Calculated properties

orthorhombic (Pca2_1) Hf0.5Zr0.5O2(111) ferroelectric capacitor with Co(0001) electrodes at zero bias, 6 cation planes thick, ordered alloy, hcp Co strained to fit the film, abrupt single-domain model, polarization counted from cubic fluorite, at the interface that the polarization points away from by r²SCAN+rVV10 (remark: not checked against measurements) → areal density of contacts from the film's Hf to the electrode's Co 13.3 per nm², shortest length of contacts from the film's Hf to the electrode's Co 2.92 Å, mean length of contacts from the film's Hf to the electrode's Co 3.20 Å
metal-ferroelectric-metal stack of (111)-oriented Pca2_1 Hf0.5Zr0.5O2 and Si-terminated CoSi2(111) at zero bias, 6 cation planes thick, ordered alloy, fluorite-type CoSi2 strained to fit the film, abrupt single-domain model, polarization counted from cubic fluorite, at the interface that the polarization points away from by r²SCAN+rVV10 (remark: not checked against measurements) → areal density of contacts from the film's Hf to the electrode's Co 2.2 per nm², shortest length of contacts from the film's Hf to the electrode's Co 3.10 Å, mean length of contacts from the film's Hf to the electrode's Co 3.10 Å, areal density of contacts from the film's Zr to the electrode's Si 8.8 per nm², shortest length of contacts from the film's Zr to the electrode's Si 3.14 Å, mean length of contacts from the film's Zr to the electrode's Si 3.28 Å